DFT results

At the DFT (r2SCAN) level, CaNi2In3 (Cmcm) shows a DOS at E_F of 0.45 per eV per atom.

According to DFT (r2SCAN), ordered Hf2CuAs0.5P0.5 (Pm) has a DOS at E_F of 0.51 per eV per atom.

According to DFT (r2SCAN), Pd2InBi (P4/mmm) has a DOS at E_F of 0.39 per eV per atom.

According to DFT (r2SCAN), SrAu9Al2 (I41/amd) has a DOS at E_F of 0.33 per eV per atom.

According to DFT (r2SCAN), Au4SnGe2 (C2/m) has a DOS at E_F of 0.34 per eV per atom.

At the r²SCAN+U+rVV10 level, Ag6MnCl12 (R-3) shows a DOS at E_F of 0.35 per eV per atom.

At the DFT (r2SCAN) level, ZrCoBN (P4/nmm) shows a DOS at E_F of 0.57 per eV per atom.

At the DFT (r2SCAN) level, Fe6Pd12Cu (R-3) shows a DOS at E_F of 0.61 per eV per atom.

At the DFT (r2SCAN) level, LaAu2In (P63/mmc) shows a DOS at E_F of 0.55 per eV per atom.

According to DFT (r2SCAN), La8Rh2Ir3 (C2/m) has a DOS at E_F of 0.61 per eV per atom.

According to r²SCAN+rVV10, La6As5 (C2/m) has a DOS at E_F of 0.47 per eV per atom.

According to r²SCAN+rVV10, Rb3Mn2S4 (C2/c) has a DOS at E_F of 0.37 per eV per atom.

At the DFT (r2SCAN) level, ScNi3Cu2 (P6/mmm) shows a DOS at E_F of 0.70 per eV per atom.

According to DFT (r2SCAN), BaPd4BiAs2 (P4/mmm) has a DOS at E_F of 0.53 per eV per atom.

At the DFT (r2SCAN) level, Rh2Pd3Pt3 (Immm) shows a DOS at E_F of 1.05 per eV per atom.

At the DFT (r2SCAN) level, BaCo10As6 (Pnma) shows a DOS at E_F of 0.46 per eV per atom.

According to DFT (r2SCAN), Ta2Ni3B2 (Cmmm) has a DOS at E_F of 0.43 per eV per atom.

According to DFT (r2SCAN), Sc4Hf4Zr (C2/m) has a DOS at E_F of 0.94 per eV per atom.

At the DFT (r2SCAN) level, ZrTaCu (P4/nmm) shows a DOS at E_F of 0.86 per eV per atom.

According to DFT (r2SCAN), ZrCoIn5 (P4/mmm) has a DOS at E_F of 0.40 per eV per atom.

According to r²SCAN+rVV10, Ge3SbTe6 (P21/m) has a DOS at E_F of 0.24 per eV per atom.

According to DFT (r2SCAN), ZrMnGa (Amm2) has a DOS at E_F of 0.65 per eV per atom.

According to DFT (r2SCAN), CoNi7Si8 (P-1) has a DOS at E_F of 0.24 per eV per atom.

According to DFT (r2SCAN), La2Ni3RhP4 (P-4m2) has a DOS at E_F of 0.33 per eV per atom.